## K3AsO3Se (P21/m)
DFT (r2SCAN) results
electron band mass: 0.48 m_0

## cadmium monoxide (CdO) (#186)
DFT (r2SCAN) results
electron band mass: 0.06 m_0
measured: CdO (Fm-3m): electron mass 0.3 m_e

## In₂(C₂O₄)₃·6H₂O (#14)
r²SCAN+rVV10 results
electron band mass: 7.10 m_0

## sodium bismuth scandium oxide (Na₃Bi₂ScO₆) (#12)
DFT (r2SCAN) results
electron band mass: 1.20 m_0

## SrCr2O4 (Pnma)
r²SCAN+U results
electron band mass: 2.30 m_0

## strontium silver iridium fluoride (SrAgIrF₆) (#163)
DFT (r2SCAN) results
electron band mass: 0.61 m_0

## CdSn₂O₂Br₂ (#12)
r²SCAN+rVV10 results
electron band mass: 0.47 m_0

## potassium gadolinium telluride (KGdTe₄) (#125)
r²SCAN+rVV10 results
electron band mass: 0.75 m_0

## BaCu₂(PO₄)₂·H₂O (#19)
DFT (r2SCAN) results
electron band mass: 17.00 m_0

## rubidium sodium cerium oxide (Rb₂Na₂CeO₄) (#12)
DFT (r2SCAN) results
electron band mass: 43.00 m_0

## strontium silver gold oxide (Sr₂AgAuO₄) (#12)
DFT (r2SCAN) results
electron band mass: 1.30 m_0

## sodium tantalum oxide (Na₅TaO₅) (#15)
DFT (r2SCAN) results
electron band mass: 0.54 m_0

## Tl3PdF6 (I4/m)
DFT (r2SCAN) results
electron band mass: 4.50 m_0

## Ag₂HgSeCl₂ (#36)
r²SCAN+rVV10 results
electron band mass: 0.33 m_0

## Ca₂(O₂)Cl₂ (#12)
r²SCAN+rVV10 results
electron band mass: 1.30 m_0

## Na2SrBr2Cl2 (C2/m)
r²SCAN+rVV10 results
electron band mass: 0.39 m_0